HfO2 (Pca21), arsenic-on-oxygen substitution (AsO), substitutional site 4a, first coordination shell 3 × Hf and 1 × O, average site-to-neighbour distance 2.21 Å
functional: DD-RSH-CAM
minimum As–Hf interatomic distance in charge state -1: 2.47 angstrom
displacement of As from the lattice site in charge state -1: 0.52 angstrom